[GGA-PBEsol] CaTi2O4-type magnesium aluminate, aluminum-site selenium (Se_{Al}), 1-in-12 replacement: net spin magnetisation per cell = 1 Bohr magnetons
[rVV10] In3Si3PTe8 (space group P1), pair arrangement: intermediate (remark: doubtful): net spin magnetisation per cell = 0.228 Bohr magnetons, largest atomic spin magnetic moment = 0.021 Bohr magnetons, pair interaction energy (negative = attractive) = 0.104 eV
[r²SCAN] Ba2PI (space group R-3m), neutral phosphorus antisite on the iodine site (P_{I}), supercell of 28 atoms: net spin magnetisation per cell = 2 Bohr magnetons
[r²SCAN] Sr6CSeCl6 (space group P4/mmm), neutral carbon antisite on the chlorine site (C_{Cl}) (site 1 of 3), supercell of 28 atoms: net spin magnetisation per cell = 2.998 Bohr magnetons
[DFT-LDA] calcium titanate (space group R-3), neutral calcium antisite on the titanium site (Ca_{Ti}), supercell of 40 atoms: net spin magnetisation per cell = 2 Bohr magnetons, largest atomic spin magnetic moment = 0.508 Bohr magnetons
[GGA-PBEsol] BaSi4O9 (space group P-6c2), silicon-site tungsten (W_{Si}) (4-fold site), 1-in-8 replacement: net spin magnetisation per cell = 2 Bohr magnetons, largest atomic spin magnetic moment = 0.903 Bohr magnetons
[DFT-LDA] Ga7AlTe4Se4 (space group P3m1), gallium-site germanium (Ge_{Ga}) (site 5 of 7), 1-in-21 replacement (remark: doubtful): net spin magnetisation per cell = 0.401 Bohr magnetons, largest atomic spin magnetic moment = 0.069 Bohr magnetons
[r2SCAN+D3(BJ)-ATM] RbLi2InCl6 (space group R-3), neutral vacancy on the chlorine sublattice (V_{Cl}), supercell of 30 atoms: net spin magnetisation per cell = 1 Bohr magnetons, largest atomic spin magnetic moment = 0.297 Bohr magnetons
[DFT-LDA] InGaAl4As6 (space group P3m1), neutral vacancy on the aluminum sublattice (V_{Al}) (site 4 of 4), supercell of 48 atoms (remark: doubtful: the moment doesn't fit the electron count, so bands are partly filled on this k-mesh): net spin magnetisation per cell = 0.777 Bohr magnetons, largest atomic spin magnetic moment = 0.156 Bohr magnetons
[HSE] α-Sr2VO4 (space group I4/mmm), Ta substituting for V, 1 in 5: net spin magnetisation per cell = 5 Bohr magnetons, largest atomic spin magnetic moment = 1.026 Bohr magnetons
[r²SCAN] SrNi2As2O8 (space group R-3), neutral vacancy on the oxygen sublattice (V_{O}) (4-fold site), supercell of 52 atoms: net spin magnetisation per cell = 16 Bohr magnetons, largest atomic spin magnetic moment = 1.691 Bohr magnetons
[r²SCAN] KBO2 (space group R-3c), Si substituting for B, 1 in 12: net spin magnetisation per cell = 1 Bohr magnetons, largest atomic spin magnetic moment = 0.060 Bohr magnetons
[GGA-PBEsol] magnesium selenate (space group Pnma), oxygen-site hydrogen (H_{O}) (site 3 of 3), 1-in-32 replacement: net spin magnetisation per cell = 1 Bohr magnetons, largest atomic spin magnetic moment = 0.295 Bohr magnetons
[RS-DDH] Mg2HfO4 (space group Fd-3m), oxygen-site nitrogen (N_{O}), 3.12% N substitution: net spin magnetisation per cell = 1 Bohr magnetons, largest atomic spin magnetic moment = 0.540 Bohr magnetons
[r²SCAN] polonium dioxide (space group Fm-3m), polonium-site antimony (Sb_{Po}), 1-in-16 replacement: net spin magnetisation per cell = 1 Bohr magnetons, largest atomic spin magnetic moment = 0.241 Bohr magnetons
[r²SCAN] MgTiF6 (space group P-31c), In substituting for Ti, 1 in 6: net spin magnetisation per cell = 1 Bohr magnetons, largest atomic spin magnetic moment = 0.124 Bohr magnetons
[r2SCAN+D3(BJ)] CdZn3O4 (space group Pm), neutral vacancy on the cadmium sublattice (V_{Cd}) (site 1 of 2), supercell of 32 atoms (remark: doubtful: the moment doesn't fit the electron count, so bands are partly filled on this k-mesh): net spin magnetisation per cell = 1.748 Bohr magnetons, largest atomic spin magnetic moment = 0.433 Bohr magnetons
[rVV10] Ca2CdI6 (space group C2/m), neutral vacancy on the calcium sublattice (V_{Ca}), supercell of 27 atoms: net spin magnetisation per cell = 2 Bohr magnetons, largest atomic spin magnetic moment = 0.310 Bohr magnetons
[optB86b-vdW] Fe2P2O7 (space group C2/m), Sb substituting for P, 1 in 6: net spin magnetisation per cell = 24 Bohr magnetons, largest atomic spin magnetic moment = 3.599 Bohr magnetons
[DFT-LDA] In5GaSe4S2 (space group P3m1), P substituting for S (site 2 of 2), 1 in 6 (remark: doubtful): net spin magnetisation per cell = 0.249 Bohr magnetons, largest atomic spin magnetic moment = 0.046 Bohr magnetons
[r²SCAN] K2HTiF7 (space group P21/m), Bi substituting for Ti, 1 in 4: net spin magnetisation per cell = 1 Bohr magnetons, largest atomic spin magnetic moment = 0.173 Bohr magnetons
[HSE] YCo3Ga2 (space group P6/mmm), neutral vacancy on the yttrium sublattice (V_{Y}) (18-fold site), supercell of 36 atoms (remark: doubtful): net spin magnetisation per cell = 23.1 Bohr magnetons
[r²SCAN] bismuth selenoiodide (space group Pnma), iodine-site tellurium (Te_{I}), 1-in-8 replacement: net spin magnetisation per cell = 0.998 Bohr magnetons, largest atomic spin magnetic moment = 0.444 Bohr magnetons
[r2SCAN+D3(BJ)-ATM] hafnium tungstate (space group P-3m1), tungsten-site tantalum (Ta_{W}), 1-in-6 replacement: net spin magnetisation per cell = 1 Bohr magnetons, largest atomic spin magnetic moment = 0.587 Bohr magnetons